Relaxed structures from a DFT study of these cases:
- the W-O pair (W on Al's site and interstitial O) in CuAl2 (I4/mcm); θ phase structure, 96-site supercell
- W on Al's site in CuAl2 (I4/mcm); θ phase structure, 96-site supercell
- interstitial O in CuAl2 (I4/mcm); θ phase structure, 96-site supercell

They can include metastable forms, forms that only their symmetry keeps from distorting, and reference structures, such as a clean host or a free molecule. Many lattices were held, and may come from another functional. Learned potentials proposed many of the starting structures, and made any amorphous part.

A supercell with W in place of Al (63 Al, 32 Cu and 1 W atoms), relaxed in r2SCAN:
96
Lattice="0 -11.9845 0 11.9845 0 0 -5.9923 -5.9923 9.5887" pbc="T T T"
Al 3.949 -11.031 0
Al 9.95 -11.037 0
Al 0.953 -9.943 0
Al 6.943 -9.939 0
Al 5.042 -8.037 0
Al 11.014 -8.015 0
Al 7.909 -7.071 0
Al 2.077 -6.959 0
W 9.721 -5.26 0
Al 3.944 -5.031 0
Al 0.914 -3.979 0
Al 6.966 -3.967 0
Al 11.001 -2.082 0
Al 5.038 -2.043 0
Al 2.047 -0.95 0
Al 8.022 -0.919 0
Cu 0.001 -11.997 1.202
Cu 5.98 -11.978 1.196
Cu 3.002 -9 1.196
Cu 8.99 -9.02 1.206
Cu 0.042 -6.022 1.199
Cu 5.961 -5.99 1.206
Cu 2.983 -2.996 1.202
Cu 8.958 -2.954 1.199
Al -1.032 -4.028 2.295
Al 3.95 -12.939 2.405
Al 9.941 -12.935 2.411
Al 2.042 -11.03 2.405
Al 8.036 -11.036 2.408
Al -0.945 -9.948 2.402
Al 5.035 -9.946 2.393
Al 6.91 -8.07 2.41
Al 0.975 -8.028 2.406
Al 3.945 -6.945 2.408
Al 9.968 -6.91 2.368
Al 2.046 -5.04 2.411
Al 8.071 -5.013 2.368
Al 5.033 -3.941 2.402
Al 0.901 -2.095 2.402
Al 6.953 -2.021 2.406
Cu 0.015 -11.994 3.607
Cu 5.997 -11.982 3.588
Cu 2.998 -8.984 3.588
Cu 9.004 -8.959 3.582
Cu 0.018 -5.993 3.608
Cu 6.022 -5.976 3.582
Cu 2.987 -2.981 3.607
Cu 8.988 -2.978 3.608
Al -0.951 -14.025 4.802
Al 5.056 -14.024 4.79
Al 2.06 -12.92 4.797
Al 8.059 -12.914 4.794
Al -2.023 -11.012 4.794
Al 3.986 -10.995 4.808
Al 0.956 -9.925 4.79
Al 6.948 -9.939 4.787
Al -0.936 -8.032 4.798
Al 5.041 -8.032 4.787
Al 2.067 -6.922 4.794
Al 8.052 -6.928 4.792
Al -2.006 -5.003 4.781
Al 3.969 -5.019 4.794
Al 0.956 -3.947 4.802
Al 6.949 -3.932 4.798
Cu -2.994 -14.976 6.001
Cu 3.012 -14.951 6.006
Cu 0.029 -11.968 6.006
Cu 6.01 -11.985 5.981
Cu -3.005 -8.973 5.982
Cu 2.995 -8.971 5.981
Cu 0.005 -5.99 6.001
Cu 6.007 -6.001 5.982
Al -0.958 -15.938 7.196
Al 5.047 -15.94 7.187
Al 0.918 -14.063 7.179
Al 6.967 -14.02 7.183
Al -2.048 -12.937 7.181
Al 3.975 -12.902 7.221
Al -3.946 -11.032 7.178
Al 2.079 -11.005 7.221
Al -0.959 -9.933 7.187
Al 6.893 -8.088 7.187
Al 0.961 -8.013 7.183
Al -2.042 -6.947 7.184
Al 3.949 -6.943 7.178
Al -3.95 -5.038 7.184
Al 2.044 -5.044 7.181
Al 4.961 -10.02 7.294
Cu -2.99 -14.993 8.392
Cu 2.998 -15.012 8.382
Cu -0.031 -11.983 8.382
Cu 6.034 -12.015 8.389
Cu -3.009 -8.988 8.387
Cu 2.966 -8.946 8.389
Cu -0.012 -5.986 8.392
Cu 5.993 -6.005 8.387

A supercell with W in place of Cu (64 Al, 31 Cu and 1 W atoms), relaxed in r2SCAN:
96
Lattice="0 -11.9845 0 11.9845 0 0 -5.9923 -5.9923 9.5887" pbc="T T T"
Al 3.939 -11.018 0.003
Al 0.967 -9.931 0.003
Al 5.025 -8.046 0.003
Al 2.054 -6.959 0.003
Cu 0.035 -11.949 1.199
Cu 5.957 -11.949 1.199
Cu 2.996 -8.988 1.199
Cu 8.988 -8.988 1.199
Cu 0.035 -6.027 1.199
Cu 5.957 -6.027 1.199
Cu 2.996 -2.996 1.199
W 8.988 -2.996 1.199
Al 3.954 -12.942 2.408
Al 9.947 -12.882 2.41
Al 2.054 -11.018 2.394
Al 8.002 -10.992 2.419
Al -0.957 -9.946 2.408
Al 5.025 -9.931 2.394
Al 0.967 -8.046 2.394
Al 6.949 -8.031 2.408
Al 3.939 -6.959 2.394
Al 9.975 -6.985 2.419
Al 8.03 -5.095 2.41
Al 2.038 -5.035 2.408
Al -0.897 -3.954 2.41
Al 5 -3.983 2.419
Al 0.993 -2.009 2.419
Al 6.889 -2.038 2.41
Cu 0.003 -11.994 3.595
Cu 6.001 -11.981 3.595
Cu 2.996 -8.988 3.585
Cu 8.988 -8.988 3.609
Cu -0.009 -5.996 3.595
Cu 5.989 -5.983 3.595
Cu 2.996 -2.996 3.609
Cu 8.988 -2.996 3.69
Al -0.956 -14.007 4.844
Al 5.054 -14.03 4.786
Al 2.053 -12.918 4.814
Al 8.015 -12.941 4.844
Al -2.046 -11.046 4.786
Al 3.953 -11.042 4.756
Al 0.943 -9.945 4.756
Al 6.926 -9.932 4.814
Al -0.934 -8.045 4.814
Al 5.05 -8.032 4.756
Al 2.04 -6.935 4.756
Al 8.038 -6.93 4.786
Al 3.939 -5.058 4.814
Al -2.022 -5.036 4.844
Al 6.948 -3.97 4.844
Al 0.938 -3.946 4.786
Cu 2.996 -8.988 5.949
Cu -2.996 -14.981 6.037
Cu 2.996 -14.981 5.993
Cu -0.01 -11.974 5.993
Cu 5.982 -11.995 5.993
Cu -2.996 -8.988 5.993
Cu 0.01 -5.982 5.993
Cu 6.002 -6.002 5.993
Al 2.022 -11.028 7.142
Al 5.036 -9.962 7.142
Al 0.956 -8.015 7.142
Al 3.97 -6.948 7.142
Al -0.943 -15.937 7.23
Al 5.058 -15.924 7.172
Al 0.934 -14.037 7.172
Al 6.935 -14.024 7.23
Al -2.04 -12.927 7.23
Al 3.946 -12.923 7.2
Al -3.939 -11.051 7.172
Al -0.938 -9.939 7.2
Al 6.93 -8.038 7.2
Al -2.053 -6.926 7.172
Al 2.046 -5.054 7.2
Al -3.953 -5.05 7.23
Cu 2.996 -8.988 8.296
Cu -2.996 -14.981 8.401
Cu 2.996 -14.981 8.377
Cu 0.009 -11.988 8.391
Cu 5.996 -11.975 8.391
Cu -2.996 -8.988 8.377
Cu -0.003 -6.001 8.391
Cu 5.983 -5.989 8.391
Al 3.983 -16.984 9.567
Al 0.957 -15.938 9.578
Al 5.035 -14.023 9.578
Al 2.009 -12.977 9.567
Al 3.954 -11.087 9.576
Al -2.038 -11.027 9.578
Al -5 -9.975 9.567
Al 0.897 -9.947 9.576
Al -0.993 -8.002 9.567
Al 5.095 -8.03 9.576
Al -3.954 -6.949 9.578
Al 2.038 -6.889 9.576

A supercell with W in place of Al and interstitial O (63 Al, 32 Cu, 1 O and 1 W atoms), relaxed in r2SCAN:
97
Lattice="0 -11.9845 0 11.9845 0 0 -5.9923 -5.9923 9.5887" pbc="T T T"
Al 3.92 -11.06 0.002
Al 9.936 -11.038 0
Al 0.978 -10.015 0.005
Al 11.103 -8.082 0.017
Al 2.121 -6.997 0.012
Al 3.943 -5.045 0
Al 0.895 -4.031 0.012
Al 6.898 -3.877 0.017
Al 10.949 -2.101 0.012
Al 4.965 -2.018 0.005
Al 2.024 -0.973 0.003
Al 7.984 -0.875 0.012
W 10.149 -4.832 0.115
Cu -0.036 -12.048 1.193
Cu 5.95 -11.971 1.207
Cu 3.01 -9.03 1.207
Cu 8.997 -8.938 1.168
Cu 0.137 -6.062 1.245
Cu 6.043 -5.984 1.168
Cu 2.933 -3.032 1.193
Cu 8.918 -2.859 1.245
Al 10.005 -6.869 2.325
Al 8.111 -4.976 2.325
Al 3.934 -12.959 2.41
Al 9.895 -12.859 2.444
Al 2.021 -11.046 2.41
Al 8.008 -10.966 2.391
Al -0.963 -9.96 2.379
Al 5.041 -9.94 2.402
Al 0.986 -8.068 2.428
Al 6.934 -8.047 2.378
Al 4.014 -6.973 2.391
Al 2.122 -5.085 2.444
Al 5.021 -3.959 2.379
Al 6.913 -2.011 2.428
Al -0.948 -3.944 2.476
Al 0.959 -2.037 2.451
Cu -0.003 -11.969 3.607
Cu 5.989 -11.966 3.595
Cu 3.015 -8.992 3.595
Cu 9.012 -8.931 3.557
Cu 0.045 -5.999 3.634
Cu 6.05 -5.968 3.557
Cu 3.012 -2.999 3.607
Cu 8.982 -2.951 3.634
Al -0.958 -14.018 4.796
Al 5.07 -14.046 4.759
Al 2.04 -12.94 4.772
Al 8.03 -12.908 4.822
Al -2.041 -11.008 4.779
Al 3.95 -11.03 4.802
Al 0.935 -9.91 4.759
Al 6.955 -9.932 4.793
Al -0.952 -8.009 4.791
Al 5.048 -8.026 4.793
Al 2.073 -6.951 4.822
Al 8.063 -6.917 4.762
Al -2.013 -5.009 4.807
Al 3.973 -5.037 4.779
Al 0.963 -3.955 4.796
Al 6.972 -3.948 4.791
Cu -3.002 -14.972 6.017
Cu 3 -14.959 5.996
Cu 0.022 -11.981 5.996
Cu 5.975 -11.979 5.991
Cu -2.993 -8.967 5.963
Cu 3.002 -9.005 5.991
Cu 0.009 -5.998 6.017
Cu 6.013 -5.989 5.963
Al -3.934 -11.041 7.15
Al 6.94 -8.04 7.132
Al 3.939 -6.93 7.15
Al -0.999 -15.98 7.189
Al 5.044 -15.968 7.18
Al 0.874 -14.107 7.164
Al 6.963 -14.056 7.192
Al 4.116 -13.075 7.221
Al -2.047 -12.949 7.187
Al 1.906 -10.864 7.221
Al -0.987 -9.937 7.18
Al 0.925 -8.018 7.192
Al -2.057 -6.95 7.182
Al -3.954 -5.053 7.182
Al 2.031 -5.043 7.187
Al 5.053 -9.927 7.264
O 2.983 -11.998 8.23
Cu -2.991 -15.019 8.404
Cu 2.998 -15.035 8.378
Cu 6.101 -12.059 8.394
Cu -0.054 -11.983 8.378
Cu -3.051 -9.006 8.379
Cu 2.921 -8.88 8.394
Cu -0.038 -5.987 8.404
Cu 5.974 -6.048 8.379
Al 2.023 -12.958 9.543
Al 0.946 -15.934 9.582
Al -0.953 -14.034 9.582

A supercell with W in place of Al and interstitial O (63 Al, 32 Cu, 1 O and 1 W atoms), relaxed in r2SCAN:
97
Lattice="0 -11.9845 0 11.9845 0 0 -5.9923 -5.9923 9.5887" pbc="T T T"
Al 9.953 -11.023 0.001
Al 7.785 -7.196 0.01
Al 3.957 -5.028 0.001
Al 1.071 -4.093 0.056
Al 10.888 -1.925 0.056
Cu 5.984 -11.964 1.198
Cu 0.008 -11.912 1.201
Cu 3.017 -8.997 1.198
Cu 8.982 -9.031 1.211
Cu 0.045 -6.098 1.192
Cu 5.95 -5.999 1.211
O -0.017 -3.013 1.206
Cu 3.068 -2.988 1.201
Cu 8.883 -2.951 1.192
Al -1.191 -4.187 2.157
Al 1.074 -1.923 2.338
Al 3.969 -12.933 2.408
Al 9.864 -12.858 2.44
Al 2.048 -11.012 2.408
Al 7.989 -11 2.422
Al -0.951 -9.922 2.414
Al 5.032 -9.949 2.413
Al 0.99 -8.043 2.417
Al 3.981 -6.991 2.422
Al 9.955 -6.947 2.371
Al 2.123 -5.116 2.44
Al 8.034 -5.025 2.371
Al 5.059 -3.947 2.414
Al 6.938 -2.007 2.417
Al 6.892 -8.089 2.462
Cu 0.008 -12.016 3.596
Cu 5.987 -11.982 3.605
Cu 2.998 -8.994 3.605
Cu 8.998 -8.958 3.597
Cu 0.015 -5.956 3.582
Cu 6.023 -5.983 3.597
Cu 2.965 -2.988 3.596
Cu 9.024 -2.981 3.582
Al -0.954 -14.018 4.81
Al 5.055 -14.03 4.788
Al 2.084 -12.897 4.816
Al 8.053 -12.923 4.796
Al -2.022 -11.01 4.796
Al 3.99 -10.99 4.829
Al 0.95 -9.926 4.788
Al 6.949 -9.948 4.818
Al -0.94 -8.026 4.794
Al 5.033 -8.032 4.818
Al 2.058 -6.928 4.796
Al 8.049 -6.931 4.801
Al -2.015 -5.011 4.767
Al 3.97 -5.018 4.796
Al 0.963 -3.951 4.81
Al 6.955 -3.936 4.794
Cu -3 -14.982 5.981
Cu 3.012 -14.954 5.996
Cu 0.027 -11.969 5.996
Cu 6.011 -11.987 5.998
Cu -3.006 -8.975 5.995
Cu 2.994 -8.97 5.998
Cu -0.002 -5.997 5.981
Cu 6.006 -6.002 5.995
Al 0.907 -14.073 7.133
Al -0.972 -15.953 7.168
Al 5.05 -15.937 7.188
Al 6.965 -14.016 7.191
Al -2.043 -12.945 7.172
Al 3.973 -12.908 7.195
Al -3.936 -11.048 7.164
Al 2.073 -11.008 7.195
Al -0.956 -9.931 7.188
Al 6.891 -8.09 7.185
Al 0.964 -8.016 7.191
Al -2.037 -6.945 7.181
Al 3.933 -6.932 7.164
Al -3.949 -5.033 7.181
Al 2.036 -5.039 7.172
Al 4.95 -10.031 7.322
Cu -2.984 -14.98 8.38
Cu 2.998 -15.011 8.374
Cu -0.03 -11.983 8.374
Cu 6.01 -11.983 8.411
Cu -3.022 -8.978 8.397
Cu 2.998 -8.971 8.411
Cu 0 -5.981 8.38
Cu 6.003 -6.018 8.397
Al -1.999 -16.98 9.58
Al -5.017 -15.915 9.578
Al 0.948 -15.94 9.578
Al -0.96 -14.033 9.578
Al 5.023 -14.032 9.574
Al -3.912 -12.958 9.587
W 3.584 -11.396 9.585
Al 0.948 -9.957 9.574
Al -0.934 -8.013 9.578
Al -3.868 -6.864 9.55
Al 2.022 -6.908 9.587

A supercell with W in place of Al and interstitial O (63 Al, 32 Cu, 1 O and 1 W atoms), relaxed in r2SCAN:
97
Lattice="0 -11.9845 0 11.9845 0 0 -5.9923 -5.9923 9.5887" pbc="T T T"
Al 9.945 -11.029 0.016
Al 0.947 -9.942 0.002
Al 6.944 -9.942 0.002
Al 5.039 -8.037 0.002
Al 7.925 -7.056 0.025
Al 2.079 -6.956 0.001
Al 3.952 -5.036 0.016
Al 5.039 -2.05 0.002
Al 8.024 -0.917 0.001
Cu 0.001 -11.991 1.201
Cu 5.982 -11.986 1.19
Cu 2.994 -8.999 1.19
Cu 8.987 -9.004 1.222
Cu 0.027 -6.018 1.197
Cu 5.977 -5.994 1.222
Cu 2.989 -2.995 1.201
Cu 8.963 -2.969 1.197
Al -0.974 -3.971 2.246
Al 3.956 -12.942 2.391
Al 9.952 -12.929 2.398
Al 8.034 -11.053 2.396
Al 2.039 -11.025 2.391
Al -0.943 -9.952 2.405
Al 5.006 -9.975 2.388
Al 6.858 -8.122 2.394
Al 0.976 -8.028 2.4
Al 10.018 -6.953 2.385
Al 3.927 -6.946 2.396
Al 2.052 -5.029 2.398
Al 8.027 -4.963 2.385
Al 5.029 -3.939 2.405
Al 0.928 -2.068 2.401
Al 6.952 -2.02 2.4
Cu 0.027 -11.995 3.606
Cu 5.991 -11.983 3.582
Cu 2.998 -8.99 3.582
Cu 9.009 -9.034 3.589
Cu 0.075 -5.997 3.6
Cu 5.947 -5.972 3.589
Cu 2.986 -2.969 3.606
Cu 8.984 -2.922 3.6
O 8.983 -5.997 3.708
Al -1.876 -4.872 4.725
Al -0.945 -14.01 4.797
Al 5.021 -13.982 4.791
Al 2.065 -12.915 4.801
Al 8.056 -12.901 4.796
Al -2.008 -11.028 4.809
Al 3.987 -10.994 4.806
Al 0.999 -9.96 4.791
Al 6.946 -9.949 4.792
Al -0.874 -8.1 4.811
Al 5.031 -8.035 4.792
Al 7.892 -7.088 4.781
Al 2.08 -6.924 4.796
Al 3.952 -5.004 4.809
Al 0.971 -3.942 4.797
Al 6.881 -3.87 4.811
Cu -3 -15.007 5.989
Cu 3.009 -14.943 6.014
Cu 0.037 -11.972 6.014
Cu 6.014 -11.975 5.978
Cu -2.989 -8.96 5.986
Cu 3.006 -8.966 5.978
Cu -0.026 -5.996 5.989
Cu 6.02 -5.985 5.986
Al -0.944 -15.924 7.219
Al 5.037 -15.942 7.201
Al 0.933 -14.047 7.19
Al 6.975 -14.017 7.179
Al -2.043 -12.948 7.174
Al 3.98 -12.897 7.221
Al -3.933 -11.037 7.172
Al 2.084 -11.001 7.221
Al -0.962 -9.944 7.201
Al 6.874 -8.106 7.224
Al 0.963 -8.005 7.179
Al -2.05 -6.953 7.207
Al 3.944 -6.929 7.172
Al -3.957 -5.046 7.207
Al 2.033 -5.04 7.174
Al 4.953 -10.028 7.298
Cu -2.992 -14.996 8.387
Cu 2.993 -15.006 8.396
Cu -0.025 -11.988 8.396
Cu 6.051 -12.021 8.386
Cu -3.009 -8.999 8.393
Cu 2.959 -8.93 8.386
Cu -0.016 -5.988 8.387
Cu 5.982 -6.005 8.393
W 3.735 -11.246 9.543
Al -2.036 -17.017 9.584
Al 5.033 -14.012 9.57
Al -5.079 -9.976 9.58
Al 0.968 -9.948 9.57
Al 5.004 -8.075 9.58
Al -3.962 -6.958 9.578
